First-principles data

| formula | system | functional | remark | result |
|---|---|---|---|---|
| polar o-phase (Pca21) ZrO2 (100) film with 2 layers of metal ions and vacuum on both sides | polar axis c, with 2 H2O taken up on each face per 26 Å² cell | one-shot HSE06 on r²SCAN+rVV10 orbitals and geometries | the same calculation in r2SCAN+rVV10 missed its lab check | surface energy (mean of both faces, relative to the crystal and free H2O at 0 K) 0.00 J m⁻² |
| zinc-blende Ge0.5Si0.5 | Zn_i defect | r²SCAN | this charge state isn't settled | shortest Zn–Si bond length, q = +1 2.46 Å |
| GaEt3 adsorbed on α-cristobalite SiO2(101) with 4.9 Si-CH3 per nm² | coverage 0.61 per nm², intact | ωB97M-V//r²SCAN+rVV10 | not checked against measurements | electronic adsorption energy ΔE_ads, exothermic negative -0.62 eV |
| O-site N in amorphous In-Ga mixed oxide ([In]:[Ga] = 1:1) | at an O site originally bonded to Ga at 1.83 Å, In at 2.09 Å, In at 2.10 Å | r²SCAN | a learned potential made the glass; not checked against measurements, and a related check on crystals missed; a single hole may be bound too weakly; one site in one model; includes a lasting rearrangement of the glass; the holes would rather be in the valence band | transition level ε(+1/0) measured down from the CBM 1.61 eV; transition level ε(+1/0) measured from the VBM -0.19 eV |
| clean molybdenum (110) surface | tricarbonyl(trimethylenemethane)ruthenium adsorbed on a full inhibitor layer of butylphosphonic acid (bound by BuPO3H2 → PC4H10O3* + ½ H2; 5.9 per nm²), less one molecule per cell,, 1.54 nm² cell | r²SCAN+rVV10 | not checked against measurements; the reference layer relaxed to a lower form | adsorption energy of the intact molecule, negative when bound -0.40 eV |
| silicon at the commensurate interface between Cu(111) and the Ta-terminated (0001) surface of trigonal Ta2N | substituting on the most open Cu site, one solute atom per 0.72 nm², matched at 13:9 surface cells, rotated by 13.9°, Ta2N strained by -1.2% and -1.2% | r²SCAN | not checked against measurements; an idealized interface, with no sites tried inside the Ta2N | energy of the segregated solute minus that of the solute on a substitutional site in bulk Cu -0.32 eV |
| amorphous 2:3:1 indium-gallium-zinc oxide | Ga atom (bonded to 5 O; 3.53 Å from the defect) at an O vacancy (charge 0; the missing O was bonded to 1 In and 2 Ga; nearest metals Ga at 1.4 Å, Ga at 1.7 Å, In at 2.3 Å, Ga at 3.5 Å and Zn at 3.6 Å) | r²SCAN | not checked against measurements; a learned potential made the glass; with the core hole its sign may differ | initial-state Ga 1s binding energy relative to the average for gallium in the defect-free film -0.14 eV; initial-state ΔBE(Ga 1s) vs. the same atom without the defect -0.03 eV |
| thermal ALD of NiSi2 on Si-terminated NiSi2(111) using Ni(iPr-dad)2 followed by SiH3CH3 | doses: 10 Pa for 2 s then 100 Pa for 10 s, with 5 s purges, iPr-dad: 1,4-diisopropyl-1,4-diazabutadiene | a mean-field microkinetic model on optB88-vdW//rev-vdW-DF2 (worse than guessing on published processes) | this model missed its lab check; growth from the precursor alone may be false; the model has no sink for the precursor's carbon, so any that stays limits growth; saturation is unsure, as dense layers rebuild the surface; unlimited, CVD-like growth from an endless supply of gas, with solid C favoured | net Ni deposition per ALD cycle at 400 °C 0.83 atoms/nm²; net Si deposition per ALD cycle at 400 °C 1.5 atoms/nm² |